DFT results

r²SCAN on HSE06 geometries predicts that the B_{Si}-Cr_{i} complex in elemental silicon (charge 0, spin 5/2, about C3v symmetry, nucleus: Cr with 1 B at 2.25 Å and 9 Si at 2.47 to 2.79 Å, part of the defect and with the most spin) has a net spin on the atom (in its Voronoi cell) of 3.588 electrons.
HSE06 predicts that the Si_{Hf}-H_{i} complex in monoclinic hafnium dioxide (P21/c) (charge 0, spin 1/2, about C1 symmetry, nucleus: Si with 3 O at 1.64 to 1.67 Å, part of the defect and with the most spin) (remark: this charge is never the stable one) has a net spin on the atom (in its Voronoi cell) of 0.382 electrons, a net s spin on the atom (in its PAW sphere) of 0.120 electrons, a net p spin on the atom (in its PAW sphere) of 0.159 electrons and a net d spin on the atom (in its PAW sphere) of 0.018 electrons.
r²SCAN on HSE06 geometries predicts that the C_{Si}-Vac_{Si} complex in 4H-carborundum (P63mc) (4H polytype, charge -3, spin 1/2, on the hexagonal site of Si and the quasi-cubic site of Si, about Cs symmetry, nucleus: C with 1 C at 1.57 Å and 2 Si at 1.88 Å, with the most spin) has a net spin on the atom (in its Voronoi cell) of 0.730 electrons.
DD-PBE0 on HSE06 geometries gives Pb on Si's site in α-quartz SiO2 (P3221) (charge +1, spin 1/2, about C1 symmetry, nucleus: Pb with 4 O at 1.97 to 2.21 Å, part of the defect, 2.21 Å from the atom with the most spin) (remark: HSE06, which gave the structure, may spread the hole too far) a net spin on the atom (in its Voronoi cell) of -0.005 electrons.